Calculated properties

## one Sc atom on free-standing pristine monolayer 1T-HfSe2, where it lands
r2SCAN+rVV10 results
remark: this method missed its lab check
perpendicular distance from the mid-plane of the sheet: 2.61 Å

## one F atom on free-standing h-BN monolayer with a V$_4$ pore (one N plus three neighbours removed) whose 6 rim atoms each bond one H, where the atom lands
r2SCAN+rVV10 results
perpendicular distance to the sheet mid-plane: 1.75 Å
Bader charge q on the F atom: -0.85 e
μ_F (PAW sphere): 0.03 Bohr magnetons
d$_{min}$(guest F–sheet B): 1.44 Å
greatest distance by which a membrane atom is displaced: 0.62 Å